{"compound": "KAuH2S2", "space_group": "Pm", "method": "DFT-PBEsol", "E_f [eV/atom]": -0.4}